Calculated properties

| formula | space group | theory | remark | enthalpy of formation [eV/atom] | experiment |
|---|---|---|---|---|---|
| Hf3Sn | P63/mmc, no. 194 | LAK | doubtful: it includes the strain energy of another functional's geometry | -0.13 | - |
| Cs3Hg3P2 | R-3m, no. 166 | HSE | doubtful: it includes the strain energy of another functional's geometry | -0.01 | - |
| InB3N3Sb | Cm, no. 8 | OFR2 | doubtful: it includes the strain energy of another functional's geometry | -0.76 | - |
| NiIr7 | I4/mmm, no. 139 | MACE-MPA-0 (machine-learned potential) | - | 0.02 | - |
| Nb2Pd7 | C2/m, no. 12 | PET-OMat-S (machine-learned potential) | - | -0.17 | - |
| Ni5AuIn9 | P31m, no. 157 | PET-OMat-S (machine-learned potential) | - | -0.15 | - |
| SnTe2 | P63mc, no. 186 | SevenNet-l3i5 (machine-learned potential) | doubtful: it includes the strain energy of another functional's geometry | -0.08 | - |
| Cd2HgZnTe4 | Pm | DFT-LDA | doubtful: it includes the strain energy of another functional's geometry | -0.26 | - |
| Cr5Se4 | I4/m, no. 87 | DFT-LDA | doubtful: it includes the strain energy of another functional's geometry | -0.23 | - |
| Co2NiCu | P21/m, no. 11 | GGA-PBEsol | - | 0.08 | - |
| CoNiAl2 | Amm2, no. 38 | RPA@r2SCAN | doubtful: it includes the strain energy of another functional's geometry | -0.30 | - |
| L10 NiFe | P4/mmm | GGA-PBEsol | - | -0.05 | - |
| ordered Cd0.25Zn0.75Se0.5Te0.5 | Pmm2, no. 25 | WC | doubtful: it includes the strain energy of another functional's geometry | -0.50 | - |
| Ga3Al3As2Sb4 | P3m1 | r²SCAN | - | -0.27 | - |
| D019 V3Sn | P63/mmc, no. 194 | vdW-DF3-opt2 | - | -0.03 | V3Sn (cubic, Pm-3n): formation enthalpy -66.9 kJ/mol (298 K) |
| LiSr2CuO4 | P4/mmm | vdW-DF2 | - | -2.32 | - |